Task: estimate the HSE06 hybrid DFT result for an O vacancy with added 2 H near the interface of amorphous HfO2 on amorphous InGaZnO4 (2.0 Å into the amorphous InGaZnO4 from interface 2) (remark: one site in one model; a metastable level; the glass itself may hold the carrier; the passivant doesn't stay bonded at the defect; this method missed its lab check).
Answer: +3/+2 trap level above the valence band edge of amorphous InGaZnO₄ 2.24 eV

Task: estimate the transition-state theory on r²SCAN+rVV10 result for the reaction Si-Si + CH3OH → Si-OCH3 + H-Si of one molecule with one Si-Si bond in amorphous SiC:H with a hydrogen content of 42 at.% (simulation cell Si₄₀C₄₄H₆₀) (for one 2.4 Å Si–Si bond giving a low transition state and a low product, where the attacked Si has 3 C and 1 Si nearest neighbours and the leaving Si has 3 C and 1 Si at 96°, 101° and 118° to the bond) (remark: not checked against measurements; the glass is a bond-switching model; may be several orders of magnitude too high; no tunnelling or back reaction).
Answer: log₁₀ k (k in s⁻¹, from the reactant complex, 25 °C) -13.8 and reaction rate per bond at 25 °C in equilibrium with a gas reservoir at 1 bar (log10 of the value in s⁻¹) -14.6

Task: estimate the transition-state theory with Eckart tunneling on ωB97M-V//ωB97X-D3(BJ) result for the gas-phase ligand exchange Ru(MeCp)2 + AlCl3 → Ru(MeCp)Cl + Al(MeCp)Cl2 (remark: not checked against measurements; in ωB97M-V at 300 °C it's limited by the products' separation, so only an upper bound).
Answer: log10 of the high-pressure-limit rate constant (cm³ molecule⁻¹ s⁻¹) at 100 °C -41.0, log10 of the high-pressure-limit rate constant (cm³ molecule⁻¹ s⁻¹) at 200 °C -33.9, log10 of the high-pressure-limit rate constant (cm³ molecule⁻¹ s⁻¹) at 300 °C -29.3 and log10 of the high-pressure-limit rate constant (cm³ molecule⁻¹ s⁻¹) at 400 °C -26.0

Task: estimate the LAK on r²SCAN geometries result for an O atom (bonded to 2 In and 2 Zn; 3.31 Å from the defect) at an O vacancy (charge 0; the missing O was bonded to 1 In and 2 Zn; nearest metals Zn at 1.4 Å, Zn at 1.7 Å, In at 1.9 Å, Zn at 3.4 Å and Zn at 3.5 Å) in amorphous indium-zinc oxide (1:1 In:Zn) (remark: such values missed their lab check; a learned potential made the glass).
Answer: C_Q (e²qQ/h) of ¹⁷O -1.64 MHz